Q: What does r2SCAN+U+rVV10 shifted to the HSE06 gap give for NpMnNa2Cl8 (No. 10)?
A: The theoretical excess of the optical onset over the energy gap is 0.32 eV, the E_onset (direct absorption, α = 10/μm) is 5.16 eV, the α at 589 nm (direct transitions only) is 0.00 per μm and the ideal solar cell efficiency for a 0.5 μm thick absorber with direct absorption only is 6.6 %.

Q: What does r2SCAN+rVV10 give for TaTe3 (No. 11)?
A: The electric field gradient (EFG) Vzz at tantalum nuclei is 11.8 ×10²¹ V/m², the quadrupole asymmetry parameter for tantalum is 0.05, the unsigned quadrupole coupling constant (QCC) of Ta is 904 MHz and the highest nuclear quadrupole resonance frequency of tantalum is 194 MHz.

Task: estimate the r2SCAN+U result for SrLaMnTaO6 (Pc).
Answer: size of the spin moment per manganese atom with spin-orbit interaction included 4.22 μ_B

Task: estimate the r2SCAN+rVV10 result for La2BaSe4 (No. 63).
Answer: nearest-neighbour bond length d(La–Se) 2.90 Å and nearest-neighbour bond length d(Ba–Se) 3.18 Å

Q: What does r²SCAN give for CoMnGaSe4 (P4122)?
A: The Co-3d N(EF) per eV per Co atom is 0.26, the Mn-3d N(EF) per eV per Mn atom is 0.12, the Ga-4s N(EF) per eV per Ga atom is 0.010, the Ga-4p N(EF) per eV per Ga atom is 0.039 and the Se-4p N(EF) per eV per Se atom is 0.13.

Q: What does r2SCAN+rVV10 give for CaLiSbCl6 (No. 163)?
A: The average net Bader charge per Li atom is 0.91 e, the average net Bader charge per Ca atom is 1.60 e, the average net Bader charge per Sb atom is 1.75 e and the average net Bader charge per Cl atom is -0.71 e.

Task: estimate the r²SCAN result for Cs2TlF6 (Fm-3m).
Answer: interband ε2 at 0.5 eV 0.00, interband ε2 at 0.75 eV 0.01, interband ε2 at 1 eV 2.3, interband ε2 at 1.25 eV 1.5, interband ε2 at 1.5 eV 0.22 and interband ε2 at 2 eV 0.16

Task: estimate the r2SCAN+rVV10 result for PbTlNa2Cl6 (No. 146).
Answer: size of the spin moment per thallium atom with spin-orbit interaction included 0.26 μ_B